[r2SCAN-D4/SMD//B3LYP-D4] aqueous H₂O₂–HF oxidation of the Ge–H bond of GeH₂(GeH₃)–H as a molecular model of germanium, 1 mol dm⁻³ preassociated etchant, 3 further water molecules treated explicitly, oxidation in one elementary step (remark: this method missed its lab check; the change with temperature is unreliable; B3LYP-D4 and ωB97M-V disagree, so the saddle may be misplaced; ωB97M-V's barriers for Ge and SiGe are far above those from measured etch rates): log10 of the Eyring rate per bond in s⁻¹ (80 °C, 1 mol/L of preassociated etchant) = -1.0
[r2SCAN+rVV10] β-Si₃N₄(0001) substrate with reactive-site densities of 6.0 NH₂/nm² and 6.0 NH/nm², reaction N-H* + Cu(acac)2 → N-Cu(acac)* + Hacac (first ligand exchange), 1.50 nm² simulation cell: length of the new Cu-N bond in the product = 1.95 Å
[HISS] Si dangling bond (backed by two Si and one O) with added O near the interface of HfO2/SiO2 on Si(001), depth 0.5 Å in the Si, lower (001) face against SiO₂, interface 4 (remark: one site in one model; shallow levels aren't counted; a lower structure may be missing; the passivant also bonds to other atoms; includes a wider rearrangement of the stack): stable charge across the gap of Si = -1 e
[transition-state theory on RPBE] a single W adatom on Cu(111) with Co in a quarter of its top layer (remark: not checked against measurements; the adatom is metastable, as it's lower once it enters or rearranges the surface; the added element's arrangement is assumed; the prefactor is assumed, and may be tenfold off): rate per path of exchange with a surface atom (25 °C) = 0.35 s⁻¹, rate per path of exchange with a surface atom (100 °C) = 200 s⁻¹, rate per path of exchange with a surface atom (250 °C) = 310000 s⁻¹, rate per path of exchange with a surface atom (400 °C) = 1.9e+07 s⁻¹
[r2SCAN on r2SCAN+rVV10 geometries] uncovered (110) face of tantalum, C atom (in C2H5Ga; bonded to 2 H, C and Ga) of reacted GaEt3 (split into C2H5Ga (on Ta), C2H5 (on Ta), C2H4 (on Ta) and H (on Ta)), adsorption density 0.81 nm⁻² (remark: other products may be lower): Bader charge of C (ground state) = -0.32 e
[r2SCAN+rVV10] Rh adatom on Au(100) (remark: this method missed its lab check on metal adatoms; functionals disagree on its spin; one such structure, met by chance): adsorption energy from the free atom, once it has entered or rearranged the surface = -4.438 eV
[PBEsol] Na adatom on Pt(111) (remark: the same calculation in r2SCAN+rVV10 missed its lab check on metal adatoms): adsorption energy from the free atom (negative if bound) = -3.023 eV
[ωB97M(2) with measured sublimation enthalpies and rev-vdW-DF2's formation energy of the solid] reaction Co(EtCp)2(g) + 2 SiH3N(CH3)2(g) → CoSi2(s) + 2 cyclo[C(CCH2)CHCHCHCH](g) + 2 CH3NCH2(g) + 7 H2(g) (remark: the same calculation in ωB97M-V missed its lab check): reaction enthalpy at 298 K = 8.10 eV
[transition-state theory on RPBE] H adatom on Mo(100) (remark: the same calculation in r2SCAN+rVV10 missed its lab check on barriers; the search for paths was incomplete; a saddle lies slightly off the traced path; the prefactor is assumed, and may be tenfold off): rate per path of hopping in the easiest direction (25 °C) = 3.6e+10 s⁻¹, rate per path of hopping in the easiest direction (100 °C) = 1.3e+11 s⁻¹
[HSE06 ΔSCF] amorphous Al2O3 on amorphous In3GaZn2O8, O atom (bonded to 3 Al at 1.76 to 1.90 Å; 3.4 Å from the defect's centre; 3.4 Å into the amorphous Al2O3 from the interface) at an O vacancy (charge 0; 2.1 Å into the amorphous Al2O3 from the interface) in a stack (remark: atoms' shifts narrowly missed their lab check; one small model of the interface): core-level O 1s binding-energy shift (relative to the mean line inside the amorphous Al2O3 without the defect) = -0.61 eV
[ωB97X-D3(BJ)] initial complex formed between RhF₅I and HI in the gas phase before protolytic cleavage to RhF₄I₂ and HF, spin doublet (remark: spin-contaminated): F-I distance (shorter additional bond between the two reactants) = 2.35 Å, F-I Mayer bond order (shorter additional bond between the two reactants) = 0.37, F-I distance (longer additional bond between the two reactants) = 2.61 Å, F-I Mayer bond order (longer additional bond between the two reactants) = 0.12, total Hirshfeld charge on the first reactant's atoms = -0.48 e, net spin population on the first reactant's atoms = 0.29
[r2SCAN on r2SCAN+rVV10 geometries] hydroxylated monoclinic HfO₂(-111) surface (2.3 terminal OH/nm², 2.3 bridging OH/nm²), surface O atom (bonded to 3 Hf, and to Al of the adsorbate; 1.1 Å below the adsorbate-free surface's top heavy atom) beside intact adsorbed AlMeCl2, adsorption density 0.76 nm⁻² (remark: a bond of the surface opens): Bader charge of O (ground state) = -1.46 e, Bader charge of O (with the core hole, counting its charge) = -0.88 e
[HSE06 on r2SCAN geometries] amorphous Ga-Zn oxide (Ga:Zn = 5:1), Ga atom (bonded to 5 O at 1.92 to 1.97 Å), defect-free, quenched sample 4 (remark: such values missed their lab check; a learned potential made the glass): quadrupole coupling C_Q of ⁷¹Ga = 22.8 MHz
[r2SCAN+rVV10] S/Nb(110) with 6.5 S atoms nm⁻² adsorbed on the originally clean surface, in-plane supercell area: 0.92 nm2: mean Bader charge (added S bonded to 3 Nb) = -0.96 e, mean S-Nb bond length (added S bonded to 3 Nb) = 2.465 Å
[r2SCAN] RhSi (Pnma), Co migration by the vacancy mechanism, on Si's site, paired with a vacancy of Si, axes b < a < c, rich limits set by the pure elements or spontaneous vacancies, ignoring other compounds (remark: this method missed its lab check; diffusion in real samples may be far faster): activation energy of diffusion with equilibrium vacancies (Rh-rich) = 1.82 eV, activation energy of diffusion with equilibrium vacancies (Si-rich) = 3.52 eV
[r2SCAN+rVV10] a shorted capacitor of polar (Pca21) Hf0.5Zr0.5O2 (111) between Pt(111) electrodes, 6 cation planes thick, ordered alloy, fcc Pt strained to fit the film, abrupt single-domain model, polarization counted from cubic fluorite, with Si in place of all the outermost cations at its top interface, polarized away from the top interface, at the interface that the polarization points away from (remark: not checked against measurements; an electrode reconstructed; the film became distorted at an interface; the film reconstructed here): distance from the film's outermost cations to the electrode's first plane = 3.20 Å, buckling of the electrode's first plane = 0.11 Å, Bader charge of the nearer half of the electrode = 0.19 e/nm², mean Bader charge of the film's outermost O = -1.51 e, greatest height of the film's O beyond its outermost cations = 1.23 Å
[r2SCAN] orthorhombic TiSi₂ (titanium disilicide) (Cmcm), platinum impurity atoms dissolved, chemical potentials bounded by the elemental phases or spontaneous vacancy formation, competing compounds not considered (remark: not checked against measurements): equilibrium activation energy of diffusion as an interstitial, from its most stable site (Ti-rich) = 5.58 eV, equilibrium activation energy of diffusion as an interstitial, from its most stable site (Si-rich) = 4.88 eV
[r2SCAN+rVV10] a-WO₃, reaction W-O + H2S → W-SH + H-O of one molecule with one W-O bond, once the molecule has reacted with one 1.94 Å bond between the attacked W (bonded to 5 O) and the leaving O (bonded to 2 W, bond angle 105°), selected for its low transition state (remark: a learned potential made the glass; other bonds change too; its cells are open ones, with large voids; the attacked bond doesn't fully break): distance from the attacked W to the leaving O = 2.15 Å, distance from the attacked W to the molecule's S = 2.34 Å, distance from the molecule's S to the transferred H = 2.73 Å, distance from the leaving O to the transferred H = 0.97 Å
[r2SCAN] amorphous In-Zn mixed oxide with a molar In-to-Zn ratio of 5:1, In atom (bonded to 5 O; to 6 O without the defect; 2.06 Å from the defect) at an O vacancy (charge +2; the missing O was bonded to 3 In; nearest metals In at 2.1 Å, In at 2.1 Å, In at 2.7 Å, Zn at 3.0 Å and In at 3.8 Å) (remark: not checked against measurements; a learned potential made the glass; without the cell's charged background, about 0.2 eV higher per unit of positive charge; with the core hole its sign may differ): initial-state In 1s binding-energy shift (relative to its element's mean in the defect-free film) = 0.08 eV, initial-state In 1s binding-energy shift (relative to the same atom without the defect) = 0.08 eV
[r2SCAN on r2SCAN+rVV10 geometries] a-Al₃O₃N, one Ne atom, at one cell's bottleneck, in a ring of 5 Al, 1 N and 4 O atoms, centred 1.61 Å from the nearest atom of the undisturbed glass, closest contact Ne to O 2.12 Å (remark: not checked against measurements; a learned potential made the glass): barrier to permeation (highest point of the easiest path through the glass, relative to the free gas) = 3.10 eV, barrier to diffusion (highest point of the easiest path through the glass, relative to the lowest site) = 2.87 eV
[ωB97M-V//ωB97X-D3(BJ)] gas-phase proton-transfer reaction Si(CH₃)₃(OCH₃) + CH₃OH → Si(CH₃)₂(OCH₃)₂ + CH₄ (remark: this method missed its lab check on activation energies): activation enthalpy at 298 K (from separated reactants, singlet path) = 158.7 kJ/mol
[DD-PBE0 on HSE06 geometries] cubic yttrium sesquioxide, Fe on the Y site (FeY), charge -1, spin 2, on the Y site with 6 O at a mean 2.28 Å, about Ci symmetry, nucleus: Fe with 6 O at 2.22 to 2.31 Å, part of the defect and with the most spin: net spin on the atom (in its Voronoi cell) = 3.773 electrons
[PBEsol ΔSCF on r2SCAN+rVV10 geometries] bare RuAl(110), surface Ru atom (bonded to 6 Al and 4 Ru, and to O of the adsorbate; level with the adsorbate-free surface's top heavy atom) beside intact adsorbed phenol, coverage 1.00 per nm² (remark: its lab check passed, but had no case like this): core-level Ru 3d5/2 binding-energy shift (relative to the substrate's own line) = -0.05 eV
[optB86b-vdW on r2SCAN geometries] hexagonal VN (vanadium(III) nitride) (P-6m2), vacancy-assisted Na migration, replacing vanadium, with a vanadium-site vacancy as its partner (remark: not checked against measurements; a structure wasn't relaxed in its final electronic state): solute-vacancy binding energy (positive if they attract) = 0.57 eV